In7N3As3Sb (Imm2, no. 44), uniaxial [001] strain of -1.6%
functional: GGA-PBEsol
electronic DOS in a window of about ±0.4 eV centered on the Fermi energy: 0.159 states/eV per atom
E_strained − E_unstrained: 0.607 meV per atom
axial stress under uniaxial loading (tensile positive): -0.562 GPa

Cd2OTe (Pnma, no. 62)
functional: SOGGA
V/N: 22.0 A^3/atom

ordered MgSe0.5Te0.5 (P4/mmm, no. 123)
functional: N12
bulk modulus K: 55 GPa

ordered In0.2Al0.8P0.2As0.8 (R3m, no. 160), biaxially strained by +3% in the (0001) plane
functional: r²SCAN
lowest zone-centre optic mode frequency (negative when imaginary): 45.14 cm-1
orientation-averaged phonon thermal conductivity at 300 K: 22.60 W/mK
basal-plane (⊥ c) lattice thermal conductivity at T = 300 K: 29.29 W/mK
average lattice thermal conductivity of the isotopically pure crystal at 300 K: 22.61 W/mK

Ga6N2P2SbAs (P1)
functional: HSE
ΔH_f: -0.25 eV per atom

orthorhombic copper germanide, biaxially strained by -0.75% in the (001) plane
functional: GGA-PBEsol
lowest zone-centre optic mode frequency (negative when imaginary): 101.1 cm-1

KGaTe2 (I4/mcm)
functional: HISS
computed direct gap E_g,dir: 2.029 eV
m_h* (harmonic average over directions): 0.561 m_0

disilicon carbide (Si2C) (I-4m2, no. 119)
functional: WC
electronic DOS in a window of about ±0.2 eV centered on the Fermi energy: 0.212 states/eV per atom

ScInS2 (P63/mmc, no. 194)
functional: GGA-PBEsol
c33: 118.5 GPa
c44: 30.17 GPa
VRH Poisson's ratio: 0.246
longitudinal sound speed in the polycrystalline material: 4.767 km/s
transverse acoustic velocity v_T in polycrystalline form: 2.768 km/s
Debye temperature from elastic wave velocities: 329.2 K

BaSrO4 (Cmmm), +1% biaxial strain in the (100) plane, other dimensions held
functional: PBEsol+D3
E_strained − E_unstrained: 1.936 meV per atom
⟨σ_∥⟩ (tension positive): 1.987 GPa

MgAgInGa (Cm, no. 8)
functional: MACE-MPA-0 (machine-learned potential)
ΔH_f: -0.07 eV per atom

Ba4BiCl5 (Immm, no. 71)
functional: GGA-PBEsol
remark: doubtful
m_e*: 0.40 m_0